DFT results

SiO2 film on the Si(110) substrate, Si vacancy (charge -1; spin moment 1 μB; 6.7 Å into the Si from the interface; nearest its centre are Si at 1.9 Å, Si at 1.9 Å and Si at 2.1 Å) in a stack
functional: PBEsol on HSE06 geometries
remark: atoms' shifts narrowly missed their lab check; one small model of the interface
initial-state Si 2p binding-energy shift caused by the defect (mean over 7 atoms 3.8 Å from the defect's centre, the 2nd highest in value of 3 sorts there): -0.35 eV
defect-induced chemical shift of the silicon 2p binding energy (initial state, one atom, highest value among 3 environments at 3.8 Å from the defect centre): -0.31 eV
change in initial-state Si 2p binding energy caused by the defect at one atom 4.3 Å from its centre: -0.32 eV

Al-doped HfO2/SiO2 gate stack on Si(001), Si dangling bond (backed by three Si) (charge 0; spin moment 1 μB; 0.7 Å into the Si from the Si/SiO2 interface at the channel's lower face; nearest its centre are Si at 0.0 Å, Si at 2.3 Å and Si at 2.3 Å) in a stack
functional: PBEsol on HSE06 geometries
remark: atoms' shifts narrowly missed their lab check; one small model of the interface
change in initial-state Si 2p binding energy caused by the defect at one atom 3.7 Å from its centre: 0.00 eV
defect-induced initial-state Si 2p binding-energy shift averaged over 2 atoms 3.8 Å from the defect center: 0.01 eV
change in initial-state Si 2p binding energy caused by the defect at one atom 3.9 Å from its centre: 0.00 eV
defect-induced initial-state Si 2p binding-energy shift averaged over 2 atoms 4.0 Å from the defect center: 0.01 eV
change in initial-state O 1s binding energy caused by the defect at one atom 4.0 Å from its centre: 0.00 eV

nitrogen-containing SiO2 on the ±(0001) surfaces of 4H-SiC, Si dangling bond (backed by three C) (charge -1; 0.5 Å into the 4H-SiC from the interface at the Si face (0001) of 4H-SiC; nearest its centre are Si at 0.0 Å, C at 2.0 Å and C at 2.0 Å) in a stack
functional: PBEsol on HSE06 geometries
remark: atoms' shifts narrowly missed their lab check; one small model of the interface
change in initial-state Si 2p binding energy caused by the defect at one atom 0.0 Å from its centre: -1.56 eV
defect-induced initial-state C 1s binding-energy shift averaged over 3 atoms 2.0 Å from the defect center: -0.76 eV
defect-induced initial-state Si 2p binding-energy shift averaged over 6 atoms 3.1 Å from the defect center: -0.53 eV
change in initial-state N 1s binding energy caused by the defect at one atom 3.2 Å from its centre: -0.47 eV
change in initial-state Si 2p binding energy caused by the defect at one atom 3.2 Å from its centre: -0.58 eV
defect-induced initial-state Si 2p binding-energy shift averaged over 2 atoms 3.3 Å from the defect center: -0.57 eV